Relaxed structures from a DFT study of the ligand transfer F* + AlCl(CH3)2 → Cl* + AlF(CH3)2, which hands Cl to a top Zr atom (originally bonded to 5 F and 3 O) on fluorinated monoclinic ZrO2(-111), with 18.0 F per nm²

They can include metastable forms and reference structures, such as a clean host or a free molecule. Learned potentials proposed many of the starting structures, and made any amorphous part.

A slab (AlC2ClF48H6O48Zr36), relaxed in r2SCAN+rVV10 with the first 48 atoms held:
142
Lattice="11.9703 0 0 -4.9808 11.1149 0 0 0 27.5" pbc="T T F"
F 9.416 1.998 6.005
F 3.769 5.708 6.004
F -1.879 9.416 6
F 6.556 1.361 6.582
F 0.907 5.067 6.582
F 7.224 8.771 6.582
F 2.499 2.951 6.812
F 8.819 6.657 6.812
F 3.168 10.36 6.813
F -0.054 2.424 6.918
F 6.268 6.127 6.92
F 0.618 9.832 6.919
F 1.662 0.015 7.116
F 7.983 3.722 7.116
F 2.332 7.427 7.116
F 10.669 0.321 7.457
F 5.018 4.027 7.456
F -0.633 7.733 7.457
Zr 9.733 2.516 7.792
Zr 4.082 6.221 7.793
Zr -1.568 9.925 7.79
O 4.276 0.652 7.855
O -1.375 4.358 7.854
O 4.945 8.062 7.856
Zr 6.382 0.217 8.083
Zr 0.73 3.923 8.081
Zr 7.05 7.628 8.082
Zr 3.832 2.529 8.253
Zr -1.818 6.235 8.253
Zr 4.502 9.94 8.254
F 8.421 0.907 8.529
F 2.77 4.612 8.528
F -2.88 8.319 8.529
Zr 0.496 0.382 8.725
Zr 6.815 4.087 8.724
Zr 1.165 7.793 8.724
F 1.828 2.098 8.913
F 8.149 5.802 8.914
F 2.499 9.507 8.915
O 5.924 2.207 8.965
O 0.273 5.912 8.964
O 6.593 9.617 8.966
O -0.662 2.122 9.224
O 5.658 5.827 9.225
O 0.008 9.533 9.225
O 8.57 3.279 9.473
O 2.92 6.984 9.473
O -2.73 10.69 9.473
O 3.855 2.961 10.201
O -1.796 6.676 10.193
O 4.522 10.376 10.217
O 6.673 0.254 10.55
O 1.009 3.947 10.513
O 7.322 7.658 10.524
O 0.219 0.289 10.846
O 6.55 3.987 10.842
O 0.896 7.703 10.841
Zr 5.54 2.026 11.145
Zr -0.085 5.726 11.122
Zr 6.215 9.442 11.171
O 4.244 0.464 11.293
Zr -0.28 2.367 11.335
O -1.405 4.172 11.287
Zr 6.037 6.071 11.325
O 4.92 7.87 11.319
Zr 0.397 9.787 11.344
Zr 8.622 3.551 11.515
O 4.07 5.439 11.544
Zr 2.954 7.239 11.54
Zr -2.694 10.946 11.543
O 9.72 1.74 11.568
O -1.565 9.148 11.578
Zr -2.873 7.59 11.74
Zr 8.462 0.15 11.79
Zr 2.791 3.879 11.761
O 1.783 1.905 12.02
O 8.101 5.61 12.024
O 2.459 9.312 12.044
O 7.333 1.963 12.415
O 1.663 5.657 12.369
O -3.969 9.372 12.372
O 4.497 2.931 12.704
O -1.181 6.613 12.672
O 5.13 10.319 12.758
O -0.238 2.692 13.385
O 6.054 6.295 13.393
O 0.462 10.137 13.395
O 3.293 7.433 13.634
O 2.642 0.081 13.667
O 8.936 3.763 13.651
O 2.396 3.702 13.898
O -3.245 7.387 13.881
F 0.811 7.552 13.928
F 0.165 0.129 13.963
O 3.07 11.096 13.988
Zr 1.504 1.836 14.111
F 6.476 3.788 14.15
Zr 7.81 5.537 14.13
Zr 2.185 9.212 14.138
F -0.104 4.995 14.372
F 6.293 8.657 14.381
F 5.593 1.393 14.509
Zr 7.713 2.01 14.572
Zr -1.17 7.067 14.616
Zr 4.436 3.39 14.72
O 9.751 1.593 14.808
Zr 1.949 5.727 14.752
Zr -3.635 9.385 14.785
Zr 5.233 10.779 14.801
O -1.516 8.966 14.898
O 4.024 5.3 14.994
Zr -1.397 3.416 15.124
Zr 4.912 7.103 15.092
Zr -0.714 10.832 15.115
F 4.025 9.159 15.294
F 3.237 1.846 15.426
F -2.356 5.535 15.397
F 0.311 2.136 15.726
F 1.03 9.626 15.745
F 6.691 5.964 15.755
F 8.389 3.397 15.944
F 2.679 7.235 15.938
F 0.18 6.68 16.049
F 6.774 10.266 16.049
F -2.749 10.779 16.03
F 1.811 4.554 16.252
F -3.65 8.166 16.261
F 7.31 1.046 16.351
F 5.418 3.197 16.361
F 4.525 11.08 16.791
F 4.64 0.239 16.896
F 5.182 7.585 16.9
Cl -1.06 3.881 17.406
H 2.491 8.972 17.773
Al 8.114 0.369 17.878
C 2.337 9.816 18.448
H 8.353 2.837 18.554
H 1.26 9.917 18.606
C 8.488 1.868 19.039
H 9.508 1.847 19.434
H 2.777 9.533 19.411
H 7.813 1.838 19.899

A slab (AlC2ClF48H6O48Zr36), relaxed in r2SCAN+rVV10 with the first 48 atoms held:
142
Lattice="11.9703 0 0 -4.9808 11.1149 0 0 0 27.5" pbc="T T F"
F 9.416 1.998 6.005
F 3.769 5.708 6.004
F -1.879 9.416 6
F 6.556 1.361 6.582
F 0.907 5.067 6.582
F 7.224 8.771 6.582
F 2.499 2.951 6.812
F 8.819 6.657 6.812
F 3.168 10.36 6.813
F -0.054 2.424 6.918
F 6.268 6.127 6.92
F 0.618 9.832 6.919
F 1.662 0.015 7.116
F 7.983 3.722 7.116
F 2.332 7.427 7.116
F 10.669 0.321 7.457
F 5.018 4.027 7.456
F -0.633 7.733 7.457
Zr 9.733 2.516 7.792
Zr 4.082 6.221 7.793
Zr -1.568 9.925 7.79
O 4.276 0.652 7.855
O -1.375 4.358 7.854
O 4.945 8.062 7.856
Zr 6.382 0.217 8.083
Zr 0.73 3.923 8.081
Zr 7.05 7.628 8.082
Zr 3.832 2.529 8.253
Zr -1.818 6.235 8.253
Zr 4.502 9.94 8.254
F 8.421 0.907 8.529
F 2.77 4.612 8.528
F -2.88 8.319 8.529
Zr 0.496 0.382 8.725
Zr 6.815 4.087 8.724
Zr 1.165 7.793 8.724
F 1.828 2.098 8.913
F 8.149 5.802 8.914
F 2.499 9.507 8.915
O 5.924 2.207 8.965
O 0.273 5.912 8.964
O 6.593 9.617 8.966
O -0.662 2.122 9.224
O 5.658 5.827 9.225
O 0.008 9.533 9.225
O 8.57 3.279 9.473
O 2.92 6.984 9.473
O -2.73 10.69 9.473
O 3.852 2.944 10.205
O -1.789 6.681 10.19
O 4.512 10.361 10.228
O 1.003 3.957 10.526
O 7.323 7.67 10.546
O 6.682 0.242 10.569
O 0.224 0.297 10.842
O 6.544 3.968 10.84
O 0.899 7.709 10.846
Zr 5.554 2.023 11.161
Zr -0.121 5.741 11.167
Zr 6.204 9.454 11.192
O 4.248 0.475 11.328
Zr -0.284 2.378 11.325
O -1.425 4.164 11.266
Zr 6.038 6.07 11.302
O 4.923 7.862 11.337
Zr 0.415 9.788 11.351
Zr 8.619 3.522 11.514
O 4.051 5.441 11.502
Zr 2.952 7.242 11.53
O -1.554 9.168 11.538
Zr -2.685 10.961 11.52
O 9.724 1.726 11.562
Zr 2.799 3.882 11.747
Zr -2.837 7.592 11.737
Zr 8.487 0.113 11.849
O 1.782 1.916 12.021
O 8.093 5.592 11.979
O 2.466 9.283 12.106
O 1.654 5.666 12.387
O -3.938 9.411 12.387
O 7.334 1.932 12.457
O 4.527 2.978 12.712
O -1.228 6.581 12.709
O 5.14 10.299 12.764
O -0.204 2.813 13.374
O 5.993 6.168 13.371
O 0.526 10.205 13.392
O 3.293 7.384 13.642
O 2.592 0.111 13.689
O 8.883 3.741 13.656
O 8.631 7.38 13.807
O 2.415 3.728 13.91
F 0.157 0.173 13.991
F 0.73 7.536 14.013
Zr 1.475 1.891 14.101
Zr 7.795 5.514 14.055
O 3.075 11.038 14.086
Zr 2.174 9.153 14.22
F 6.505 3.756 14.402
F 6.338 8.614 14.352
F 5.54 1.424 14.5
F -0.136 5.133 14.526
O -1.464 9.047 14.46
O 9.809 1.568 14.625
Zr 7.771 1.945 14.596
Zr -3.54 9.391 14.639
Zr 4.414 3.416 14.748
Zr 1.967 5.774 14.661
Zr -1.311 7.117 14.775
Zr 5.295 10.779 14.93
Zr -0.698 10.851 15.015
Zr -1.401 3.429 15.132
O 4 5.335 15.065
Zr 4.959 7.099 15.059
F 4.082 9.111 15.291
F 3.201 1.831 15.417
F 9.502 5.461 15.394
F 0.296 2.15 15.74
F 6.785 6.133 15.723
F 2.399 7.43 15.841
F 0.911 9.662 15.765
F 8.578 3.199 16.038
F 7.029 10.085 16.016
F -2.982 7.997 16.074
F -2.502 10.583 16.079
F 1.715 4.741 16.247
F -0.221 6.988 16.342
F 7.117 1.133 16.38
F 5.179 3.195 16.488
F 4.756 0.401 16.93
F -1.025 3.917 16.908
F 5.006 7.406 16.92
Cl 9.748 0.134 17.216
H 2.426 9.416 17.849
Al 6.272 0.65 17.953
C 1.838 10.004 18.556
H 6.779 3.012 18.759
H 0.96 9.399 18.809
C 6.128 2.201 19.098
H 5.115 2.608 19.13
H 2.437 10.088 19.467
H 6.418 1.957 20.123

A slab (ClF47O48Zr36), relaxed in r2SCAN+rVV10 with the first 48 atoms held:
132
Lattice="11.9703 0 0 -4.9808 11.1149 0 0 0 27.5" pbc="T T F"
F 9.416 1.998 6.005
F 3.769 5.708 6.004
F -1.879 9.416 6
F 6.556 1.361 6.582
F 0.907 5.067 6.582
F 7.224 8.771 6.582
F 2.499 2.951 6.812
F 8.819 6.657 6.812
F 3.168 10.36 6.813
F -0.054 2.424 6.918
F 6.268 6.127 6.92
F 0.618 9.832 6.919
F 1.662 0.015 7.116
F 7.983 3.722 7.116
F 2.332 7.427 7.116
F 10.669 0.321 7.457
F 5.018 4.027 7.456
F -0.633 7.733 7.457
Zr 9.733 2.516 7.792
Zr 4.082 6.221 7.793
Zr -1.568 9.925 7.79
O 4.276 0.652 7.855
O -1.375 4.358 7.854
O 4.945 8.062 7.856
Zr 6.382 0.217 8.083
Zr 0.73 3.923 8.081
Zr 7.05 7.628 8.082
Zr 3.832 2.529 8.253
Zr -1.818 6.235 8.253
Zr 4.502 9.94 8.254
F 8.421 0.907 8.529
F 2.77 4.612 8.528
F -2.88 8.319 8.529
Zr 0.496 0.382 8.725
Zr 6.815 4.087 8.724
Zr 1.165 7.793 8.724
F 1.828 2.098 8.913
F 8.149 5.802 8.914
F 2.499 9.507 8.915
O 5.924 2.207 8.965
O 0.273 5.912 8.964
O 6.593 9.617 8.966
O -0.662 2.122 9.224
O 5.658 5.827 9.225
O 0.008 9.533 9.225
O 8.57 3.279 9.473
O 2.92 6.984 9.473
O -2.73 10.69 9.473
O 3.852 2.967 10.197
O -1.8 6.671 10.2
O 4.521 10.373 10.2
O 6.656 0.242 10.513
O 1.006 3.947 10.511
O 7.327 7.649 10.518
O 0.224 0.287 10.841
O 6.544 3.994 10.84
O 0.894 7.7 10.839
Zr 5.556 2.02 11.125
Zr -0.092 5.725 11.123
Zr 6.228 9.429 11.129
O 4.251 0.46 11.307
Zr -0.288 2.363 11.339
O -1.397 4.166 11.302
Zr 6.039 6.066 11.343
O 4.923 7.871 11.312
Zr 0.385 9.771 11.338
Zr 8.608 3.543 11.543
Zr 2.957 7.248 11.543
Zr -2.693 10.947 11.543
O 9.719 1.736 11.561
O 4.072 5.443 11.569
O -1.58 9.143 11.568
Zr 8.42 0.177 11.748
Zr 2.768 3.886 11.745
Zr -2.883 7.582 11.757
O 1.774 1.911 12.031
O 8.101 5.608 12.043
O 2.449 9.319 12.035
O 7.318 1.959 12.371
O 1.669 5.666 12.366
O -3.98 9.364 12.373
O 4.468 2.93 12.677
O -1.17 6.633 12.684
O 5.149 10.35 12.685
O -0.267 2.614 13.411
O 6.077 6.328 13.41
O 0.418 10.03 13.406
O 9.01 3.783 13.647
O 2.669 0.086 13.653
O 3.339 7.497 13.654
O 2.397 3.699 13.899
F 6.49 3.808 13.948
O -3.247 7.389 13.914
O 3.072 11.107 13.903
F 0.183 0.099 13.973
F 0.852 7.513 13.961
Zr 1.512 1.82 14.135
Zr 2.184 9.23 14.149
Zr 7.835 5.506 14.163
F 5.546 1.279 14.345
F -0.088 4.97 14.379
F 6.224 8.696 14.356
Zr 4.483 3.372 14.62
Zr -1.149 7.075 14.623
Zr 5.164 10.792 14.628
Zr 7.581 1.981 14.778
Zr 1.953 5.688 14.794
Zr -3.705 9.382 14.8
O 9.686 1.56 15.03
O 4.054 5.256 15.003
O -1.599 8.953 15.013
Zr -1.418 3.386 15.123
Zr 4.914 7.097 15.098
Zr -0.745 10.798 15.099
F 3.295 1.877 15.423
F -2.327 5.571 15.422
F 3.977 9.295 15.425
F 0.355 2.191 15.746
F 6.663 5.892 15.764
F 1.015 9.595 15.758
F 8.312 3.534 15.907
F 2.745 7.182 15.964
F -2.908 10.87 15.968
F 5.814 2.944 16.057
F 0.198 6.657 16.061
F 6.497 10.361 16.068
F 7.415 0.841 16.283
F 1.81 4.538 16.296
F 8.092 8.236 16.298
F 4.559 0.201 16.883
F 5.23 7.61 16.885
Cl -1.155 3.834 17.427
